- SrGe2 (P6/mmm, no. 191): r²SCAN+D3(BJ)-ATM electronic density of states near the Fermi level (within about 0.2 eV) 0.422 states/eV per atom, average vF 7.302 10⁵ m/s
- ScGaAl2N4 (P-42m, no. 111), +3.6% equibiaxial strain in (001): MACE-MPA-0 (machine-learned potential) total energy per atom referenced to zero strain 19.76 meV/atom, mean in-plane stress (negative in compression) 7.014 GPa
- RuMo (R-3m, no. 166), lattice fixed to that of RuNi: PBEsol (ρλ)_ab 3.311 10⁻¹⁶ Ω m², c-axis resistivity scaling figure of merit (ρ0λ) 5.047 10⁻¹⁶ Ω m²
- CaPb3 (Pm-3m, no. 221): PBEsol ν (Hill average) 0.311, speed of sound (longitudinal, polycrystalline) 2.691 km s⁻¹, shear sound speed (polycrystalline) 1.410 km s⁻¹, θD from the mean sound velocity 153.4 K